[DFT-r2SCAN] Na2NbO6Ru (I212121): cell volume per atom = 13.5 Å3/atom
[DFT-r2SCAN] C54 NbSi2: net magnetization = 0.00 μ_B/atom